r²SCAN+rVV10 run on α-cristobalite SiO2(101) surface with a single-silanol density of 4.9 nm⁻², reaction O-AlCl2* + H2O + H2O → O-AlCl(OH)* + HCl + H2O (co-reactant's ligand exchange; following O-H* + AlCl3 → O-AlCl2* + HCl; the grafted Al is bonded to one O and one OH of the surface), in-plane supercell area 1.63 nm² finished: zero-point correction to the co-adsorption energy of both molecules before reaction = 0.20 eV, ΔZPE of reaction (separated reactants → separated products) = -0.06 eV
r²SCAN+rVV10 run on (2×1)-reconstructed Si(100) carrying one H on every dimer atom, etch step (*Ge)2(*GeH)SiF + HF(g) + H2O(g) → (*Ge)2SiF2 + *GeH2 + H2O(g) (HF breaking the Si-Ge dimer bond, with H2O as the proton's relay; Ge in place of three of the site's Si neighbours), 1.18 nm² slab cell finished: zero-point correction to the joint adsorption energy of both molecules before they react = 0.17 eV, ΔZPE of reaction (separated reactants → separated products) = 0.03 eV